silicon (Si), carbon at a substitutional site neighboring nitrogen at a substitutional site, charge 0, spin 1/2, about C3v symmetry, nucleus: Si with 1 C at 1.90 Å and 3 Si at 2.38 to 2.41 Å, 1.9 Å from the atom with the most spin, mean of 3 alike; r²SCAN on HSE06 geometries (remark: sensitive to the k-mesh; rough, as it's sensitive to the k-mesh; the isotropic part lacks core polarization); A_iso(²⁹Si) 28.5 MHz; ²⁹Si anisotropic HFCC A_aniso (A∥ = A_iso + 2A_aniso) 0.68 MHz